Calculated properties

At the r²SCAN level, the magnesium zinc arsenide Mg2Zn2As3 in #12 shows an effective electron mass at 7° to the a* axis of 0.11 mₑ, a me* along b of 0.28 mₑ and an electron effective mass me* at 7° from c of 1.1 mₑ. According to r2SCAN+U+rVV10, the potassium thallium manganese bromide K3TlMn2Br9 in #164 has a DOS(EF) of 0.12 per eV per atom.